Computed values

We ran r2SCAN-D4//PBE0-D3(BJ) on the gas-phase reaction SbEtCl2 → SbCl2 + Et and found that its BDE_298 is 212.6 kJ/mol.
We ran PBE0-D3(BJ) on the gas-phase reaction Zn(acac)2(OMe2) → Zn(acac)2 + Me2O (acac: acetylacetonato) (remark: not checked against measurements; a ligand is only loosely held) and found that its BDE_298 is 18.5 kJ/mol and its ΔrS(298 K, 1 bar) is 145 J/(mol K).
We ran CCSD(T)//PBE0-D3(BJ) on the gas-phase reaction Zr(CF3)(NMe2)3 → Zr(NMe2)3 + CF3 (remark: not checked against measurements) and found that its BDE_298 is 339.9 kJ/mol.
We ran CCSD(T)//PBE0-D3(BJ) on the gas-phase reaction Al(OSiMe3)3 → Al(OSiMe3)2 + OSiMe3 (remark: not checked against measurements) and found that its BDE_298 is 570.8 kJ/mol.
When the gas-phase reaction Mo(OiPr)6 → Mo(OiPr)5 + OiPr is calculated with ωB97M(2)//PBE0-D3(BJ) (remark: not checked against measurements), the BDE_298 is 235.8 kJ/mol.
We ran ωB97M-V//PBE0-D3(BJ) on the gas-phase reaction ZnMe(NEt2) → ZnMe + NEt2 (remark: not checked against measurements) and found that its BDE_298 is 296.9 kJ/mol, its Gibbs free energy of reaction at 298 K and 1 bar is 247 kJ/mol, its Gibbs free energy of reaction at 500 K and 1 bar is 212 kJ/mol and its Gibbs free energy of reaction at 700 K and 1 bar is 177 kJ/mol.
When the gas-phase reaction MoO2F2 → MoOF2 + O is calculated with r2SCAN-D4//PBE0-D3(BJ) (remark: not checked against measurements), the BDE_298 is 652.1 kJ/mol.
We ran r2SCAN-D4//PBE0-D3(BJ) on the gas-phase reaction SbMe2 → SbMe + Me and found that its BDE_298 is 207.4 kJ/mol.
When the gas-phase reaction MoF5(NH2) → MoF5 + NH2 is calculated with ωB97M(2)//PBE0-D3(BJ) (remark: not checked against measurements), the BDE_298 is 225.6 kJ/mol.
When the gas-phase reaction Ga(C5Me5) → Ga + C5Me5 is calculated with PBE0-D3(BJ) (remark: not checked against measurements), the BDE_298 is 316.7 kJ/mol and the ΔrS(298 K, 1 bar) is 160 J/(mol K).
When the gas-phase reaction FeCp(SiH3)(CO)2 → FeCp(CO)2 + SiH3 is calculated with ωB97M-V//PBE0-D3(BJ) (remark: not checked against measurements; unsure, as CCSD(T) disagrees), the BDE_298 is 246.8 kJ/mol, the Gibbs free energy of reaction at 298 K and 1 bar is 193 kJ/mol, the Gibbs free energy of reaction at 500 K and 1 bar is 156 kJ/mol and the Gibbs free energy of reaction at 700 K and 1 bar is 119 kJ/mol.
We ran PBE0-D3(BJ) on the gas-phase reaction TaCl5(AsH3) → TaCl5 + AsH3 (remark: not checked against measurements) and found that its BDE_298 is 49.9 kJ/mol and its ΔrS(298 K, 1 bar) is 153 J/(mol K).
We ran PBE0-D3(BJ) on the gas-phase reaction Fe(CO)4(PEt3) → Fe(CO)3(PEt3) + CO (remark: this method missed its lab check; the functionals disagree widely; a ground state's spin is unsure) and found that its BDE_298 is 179.4 kJ/mol and its ΔrS(298 K, 1 bar) is 206 J/(mol K).
We ran CCSD(T)//PBE0-D3(BJ) on the gas-phase reaction SnCl3(OEt) → SnCl2(OEt) + Cl and found that its BDE_298 is 350.6 kJ/mol.
When the gas-phase reaction SiH3F → SiH2F + H is calculated with CCSD(T)//PBE0-D3(BJ), the BDE_298 is 394.9 kJ/mol.
When the gas-phase reaction SiCl4(NMe3) → SiCl4 + NMe3 is calculated with CCSD(T)//PBE0-D3(BJ) (remark: not checked against measurements; a ligand is only loosely held), the BDE_298 is 18.4 kJ/mol.
We ran ωB97M(2)//PBE0-D3(BJ) on the gas-phase reaction SiH3(CH2SiMe3) → SiH3 + CH2SiMe3 and found that its BDE_298 is 375.0 kJ/mol.
When the gas-phase reaction Sc(tBu)Cl2 → ScCl2 + tBu is calculated with CCSD(T)//PBE0-D3(BJ) (remark: not checked against measurements), the BDE_298 is 267.8 kJ/mol.
We ran ωB97M-V//PBE0-D3(BJ) on the gas-phase reaction Al(allyl)Me2 → AlMe2 + allyl (remark: not checked against measurements) and found that its BDE_298 is 298.2 kJ/mol, its Gibbs free energy of reaction at 298 K and 1 bar is 247 kJ/mol, its Gibbs free energy of reaction at 500 K and 1 bar is 212 kJ/mol and its Gibbs free energy of reaction at 700 K and 1 bar is 178 kJ/mol.
When the gas-phase reaction Zn(mmp)2 → Zn(mmp) + mmp (mmp: 1-methoxy-2-methyl-2-propoxo) is calculated with r2SCAN-D4//PBE0-D3(BJ) (remark: not checked against measurements), the BDE_298 is 371.4 kJ/mol.
When the gas-phase reaction SeH(nPr) → SeH + nPr is calculated with PBE0-D3(BJ), the BDE_298 is 258.6 kJ/mol and the ΔrS(298 K, 1 bar) is 156 J/(mol K).
We ran PBE0-D3(BJ) on the gas-phase reaction Rh(acac)(C4H6) → Rh(C4H6) + acac (C4H6: butadiene, acac: acetylacetonato) (remark: not checked against measurements) and found that its BDE_298 is 418.9 kJ/mol and its ΔrS(298 K, 1 bar) is 223 J/(mol K).
We ran PBE0-D3(BJ) on the gas-phase reaction BCl3(NHMe2) → BCl3 + HNMe2 (remark: this method missed its lab check) and found that its BDE_298 is 134.1 kJ/mol and its ΔrS(298 K, 1 bar) is 174 J/(mol K).
We ran ωB97M(2)//PBE0-D3(BJ) on the gas-phase reaction AsMe2(nPr) → AsMe2 + nPr and found that its BDE_298 is 271.2 kJ/mol.
When the gas-phase reaction Cu(nacnac)(NCMe) → Cu(nacnac) + MeCN (NCMe: acetonitrile, nacnac: N,N'-dimethyl-2,4-pentanediiminato) is calculated with PBE0-D3(BJ) (remark: this method missed its lab check), the BDE_298 is 86.1 kJ/mol and the ΔrS(298 K, 1 bar) is 128 J/(mol K).
We ran r2SCAN-D4//PBE0-D3(BJ) on the gas-phase reaction MnCl(CO)5 → MnCl(CO)4 + CO (remark: this method missed its lab check) and found that its BDE_298 is 126.4 kJ/mol.
We ran ωB97M(2)//PBE0-D3(BJ) on the gas-phase reaction TiHCl3 → TiCl3 + H (remark: not checked against measurements) and found that its BDE_298 is 212.9 kJ/mol.
We ran ωB97M-V//PBE0-D3(BJ) on the gas-phase reaction TaHF4 → TaHF3 + F and found that its BDE_298 is 578.8 kJ/mol, its Gibbs free energy of reaction at 298 K and 1 bar is 534 kJ/mol, its Gibbs free energy of reaction at 500 K and 1 bar is 502 kJ/mol and its Gibbs free energy of reaction at 700 K and 1 bar is 471 kJ/mol.
We ran PBE0-D3(BJ) on the gas-phase reaction Sc(nPr)Cl2 → ScCl2 + nPr (remark: not checked against measurements) and found that its BDE_298 is 275.9 kJ/mol and its ΔrS(298 K, 1 bar) is 185 J/(mol K).
When the gas-phase reaction InH3(AsH3) → InH3 + AsH3 is calculated with PBE0-D3(BJ) (remark: this method missed its lab check), the BDE_298 is 35.4 kJ/mol and the ΔrS(298 K, 1 bar) is 113 J/(mol K).
When the gas-phase reaction SiCl2(NH2)2 → SiCl2(NH2) + NH2 is calculated with r2SCAN-D4//PBE0-D3(BJ) (remark: not checked against measurements), the BDE_298 is 436.0 kJ/mol.
When the gas-phase reaction Co(acac)(cod) → Co(cod) + acac (acac: acetylacetonato, cod: 1,5-cyclooctadiene) is calculated with r2SCAN-D4//PBE0-D3(BJ) (remark: not checked against measurements; a ground state's spin is unsure), the BDE_298 is 411.8 kJ/mol.